Simulation summary

LiAgMgC2O6 (space group P1) by r2SCAN+rVV10 (remark: doubtful: it includes the strain energy of another functional's geometry) => mixing enthalpy with respect to R-3 Ag2MgC2O6 and R-3 Li2MgC2O6 27.64 meV/atom